Computed values

## initially bare Al(110), after adsorbing 2.2 Cl per nm², reaction HCl(g) → Cl(surface) + 1/2 H2(g), 0.90 nm² cell
RPBE//r2SCAN+rVV10 results
remark: r2SCAN+rVV10 missed its lab check
mean reaction energy (from zero up to this coverage): -1.24 eV

## MoBr/Mo(111) adsorption system
optB88-vdW//rev-vdW-DF2 results
remark: the same calculation in rev-vdW-DF2 missed its lab check
formation energy (against Mo(s), HBr(g) and H2(g)): -2.27 eV

## Ar–Pb pair (neutral atoms, isolated), lowest electronic state found, unrestricted calculation
scalar-relativistic Hartree-Fock results
remark: unlike r2SCAN's
net number of unpaired spins (0.45 Å apart): 4

## 4H-SiC, interstitial Fe atom
G0W0 from r2SCAN + r2SCAN relaxation energies results
remark: a lower state may be missing; less sure for a partly filled d or f shell; the host's gap may be too narrow; not converged with the cell's size; not checked against measurements
transition level above valence band (-1/-2): 2.81 eV

## antipolar orthorhombic Pbca Hf₀.₅Zr₀.₅O₂ with a calcium cation fraction of 3.12% and a compensating oxygen-vacancy concentration of 1.56% of O sites, film constrained in plane to the (111) net of the polar phase, biaxially strained by -3%, own lowest-energy orientation, alloy modeled by one Zr₁₆Hf₁₅CaO₆₃ SQS
LDA results
remark: not checked against measurements
energy relative to the polar Pca21 film: -23.3 meV per formula unit

## bare Ge(100) p(2×2) surface with tilted dimers, O atom (bonded to H and C; donating an H bond to O) of intact adsorbed acetylacetone (enol), adsorbed at an areal density of 0.78/nm²
r2SCAN+rVV10 results
bond length O-H: 0.97 Å
bond length O-C: 1.43 Å
hydrogen-bond length from H to its acceptor (donated to O): 2.09 Å
height above the adsorbate-free surface's top heavy atom: 1.7 Å

## fluorinated bixbyite In2O3(111), with 3.4 bridging F per nm², after replacing 1.1 O per nm² by 2 F each, reaction O(surface) + F2(g) → 2 F(surface) + 1/2 O2(g), 1.78 nm² cell
RPBE//r2SCAN+rVV10 results
remark: not checked against measurements
mean reaction energy (from zero up to this coverage): -3.81 eV

## α-quartz SiO₂ in P3₂21, complex of a C substitutional on Si and a Mg substitutional on Si, charge -1, spin 1/2, about C1 symmetry, nucleus: Si with 4 O at 1.60 to 1.66 Å, 1.66 Å from the atom with the most spin
r2SCAN on HSE06 geometries results
net spin on the atom (in its Voronoi cell): -0.006 electrons

## clean tungsten (110) surface, reaction HfCp(NMe2)3 → C11H22HfN3* + H* (by C-H scission; HfCp(NMe2)3 = (cyclopentadienyl)tris(dimethylamido)hafnium) at a full inhibitor layer of N,N-dimethylaniline (bound by PhNMe2 → C8H10N* + ½ H2; 2.0 per nm²), simulation cell cross-section 1.48 nm²
optB88-vdW//r2SCAN+rVV10 results
remark: not checked against measurements
transition-state energy (relative to the separated reactants): 0.65 eV
activation barrier (from the adsorbed state): 1.75 eV
shift of the transition-state energy by the inhibitor (inhibited less uninhibited surface, each at its best site): 3.17 eV

## Al–Cl bond cleavage in Al(CH₃CH(CH₂)CH₃)Cl₂* yielding Al(CH₃CH(CH₂)CH₃)Cl* and Cl* on the Al/Ir termination of IrAl(110)
harmonic transition-state theory on optB88-vdW//rev-vdW-DF2 results
remark: the same calculation in rev-vdW-DF2 missed its lab check on barriers; the saddle has no imaginary mode on a rigid slab
log10 of the forward rate constant in s⁻¹ (200 °C): 8.8
log10 of the forward rate constant in s⁻¹ (300 °C): 9.5
log10 of the forward rate constant in s⁻¹ (400 °C): 10.0
log10 of the backward rate constant in s⁻¹ (300 °C, per site at unit coverages): 10.2
log10 of the reaction probability per collision from the gas (300 °C): 0.0

## amorphous mixed oxide of indium, gallium and zinc in the atomic proportions 4:1:1, Zn atom (bonded to 4 O at 1.94 to 2.03 Å), pristine, quenched model 3
HSE06 on r2SCAN geometries results
remark: such values missed their lab check; a learned potential made the glass
quadrupole coupling C_Q of ⁶⁷Zn: 22.8 MHz

## MoSi₂ in I4/mmm, freestanding [100]-oriented nanowire, 0.8 nm in diameter,, 12 atoms/cell, cell formula Mo₄Si₈, competing magnetic solution, m_max = 0.18 μ_B, Σm_i = 0.26 μ_B
r²SCAN results
relative energy per 12-atom cell (above its nonmagnetic state): -0.002 eV

## β-Si3N4(0001) with 6.0 NH2 and 6.0 NH per nm², C atom (in C12H30HfN3; bonded to 3 H and C; one of 6 alike) of the adsorbed product of the step N-H* + Hf(NEt2)4 → N-Hf(NEt2)3* + HNEt2, coverage 0.67 per nm²
r2SCAN+rVV10 results
remark: the product may have lower forms
bond length C-H: 1.09 Å
bond length C-C: 1.53 Å
height above the adsorbate-free surface's top heavy atom: 5.6 Å

## gaseous ZrCl4(OH2)⁺, doublet, cation of: aquatetrachlorozirconium
ωB97X-D3(BJ) results
Hirshfeld charge on the Zr atom: 0.68 e
least positive Hirshfeld charge on one Cl atom: -0.08 e
most positive Hirshfeld charge on one Cl atom: 0.09 e
Hirshfeld charge on the aqua ligand: 0.34 e
Hirshfeld spin population on the Zr atom: 0.00
lowest Hirshfeld spin population on one Cl atom: 0.00

## B₄C in Cm, F substitutional on C, Wyckoff 2a site, 4-fold coordinated by B, mean neighbour distance 1.56 Å
HSE results
distance from the F atom to its nearest neighbour, B (charge +1): 1.47 Å
displacement of the F atom from the lattice site (charge +1): 0.70 Å
distance from the F atom to its nearest neighbour, B (charge -1): 1.34 Å
displacement of the F atom from the lattice site (charge -1): 0.99 Å

## gaseous SiH3(NHtBu), name: (tert-butylamino)silane
ωB97X-D3(BJ) results
Hirshfeld charge on the Si atom: 0.33 e
Hirshfeld charge on each lone H on the central Si: -0.08 e
Hirshfeld charge on the tert-butylamido ligand: -0.06 e

## the gas-phase ligand exchange WOF4 + BH3 → WH(O)F3 + BH2F
transition-state theory with Eckart tunneling on r2SCAN-D4//ωB97X-D3(BJ) results
remark: not checked against measurements; in ωB97M-V at 300 °C it's limited by collisions, so only an upper bound; overstated, as the saddle lies below the reactants; a second search found a slower path, over a saddle
log10 of the rate constant in cm³ molecule⁻¹ s⁻¹ (100 °C, high-pressure limit): -9.5
log10 of the rate constant in cm³ molecule⁻¹ s⁻¹ (200 °C, high-pressure limit): -9.8
log10 of the rate constant in cm³ molecule⁻¹ s⁻¹ (300 °C, high-pressure limit): -10.1
log10 of the rate constant in cm³ molecule⁻¹ s⁻¹ (400 °C, high-pressure limit): -10.4

## C in Fd3̄m, primary knock-on carbon atom, [0.69 1 -0.38] recoil in a 184-atom cell at 0 K, 4-fold C coordination, launched 54° from the vector to a bonded neighbour, initial line of flight passing 0.8 Å from the C atom 4.3 Å ahead
r2SCAN molecular dynamics results
greatest kinetic energy of any other atom (after a recoil of 11.9 eV): 1.6 eV
greatest kinetic energy of any other atom (after a recoil of 17.2 eV): 2.3 eV
greatest kinetic energy of any other atom (after a recoil of 20.6 eV): 2.0 eV
greatest kinetic energy of any other atom (after a recoil of 24.8 eV): 4.2 eV
greatest kinetic energy of any other atom (after a recoil of 29.7 eV): 3.7 eV
greatest kinetic energy of any other atom (after a recoil of 35.7 eV): 4.3 eV

## TiSi₂ in Fddd, freestanding [010]-oriented nanowire, 0.57 nm in diameter,, a shortest and c longest, Ti₅Si₁₀ per period, 15 atoms in total
r²SCAN results
share of the bulk's bonds lost in the ideal cut (bonds of up to 3.06 Å): 44 %
share of undercoordinated atoms in the ideal cut: 100 %

## gas-phase dissociative ionization e⁻ + PhNHMe → C6H6N⁺ (SMILES [NH]c1ccccc1) + CH3 + 2 e⁻, parent molecule: N-methylaniline
PBE0-D3(BJ)//ωB97X-D3(BJ) results
thermochemical threshold energy at 0 K: 11.13 eV

## m-ZrO₂(1̄11) hydroxylated with 4.5 bridging OH nm⁻², reaction C4H12NOSi* + H2O → C4H13NOSi + OH* at a full inhibitor layer of bis(dimethylamino)dimethylsilane (bound by SiMe2(NMe2)2 + H* → SiC4H12N* + C2H7N; 2.3 per nm²), simulation cell cross-section 1.33 nm²
ωB97M-V//r2SCAN+rVV10 results
remark: r2SCAN+rVV10 missed its lab check on layers' densities and losses; a higher saddle may lie on the way
activation barrier (from the adsorbed state): 1.69 eV
transition-state energy (relative to the separated reactants): 0.63 eV

## reaction HCl* → Cl* + H* on Si-terminated CoSi2(111) precovered with 2.0 Co(Cp) per nm², cell cross-section 1.49 nm^2
harmonic transition-state theory on r2SCAN+rVV10//rev-vdW-DF2 results
remark: the same calculation in rev-vdW-DF2 missed its lab check on clean surfaces' barriers; the barrier may be too low, as DFT didn't follow the whole path; any barrier to entering the layer is left out
log10 of the reaction probability per collision from the gas (300 °C, if the layer doesn't block it): 0.0

## the gas-phase abstraction IrF6 + CH3 → IrF5 + CH3F
r2SCAN-D4 on a saddle from the learned potential OrbMol-v2 results
remark: not checked against measurements; DFT didn't confirm this saddle; strong spin-orbit coupling is left out
transition-state electronic energy relative to the separated reactants (triplet path): -43.8 kJ/mol

## tetragonal (P4mm) BaTiO₃(001) sandwiched between short-circuited Rh(001) electrodes, 16 cation planes thick, ending in TiO2 below and BaO above, fcc Rh strained to fit the film, abrupt single-domain model, polarized toward the top interface, at the interface that the polarization points toward
r2SCAN+rVV10 results
remark: not checked against measurements
distance from the film's outermost cations to the electrode's first plane: 3.11 Å
buckling of the electrode's first plane: 0.07 Å
Bader charge of the nearer half of the electrode: -1.45 e/nm²
mean Bader charge of the film's outermost O: -1.23 e
greatest height of the film's O beyond its outermost cations: -0.16 Å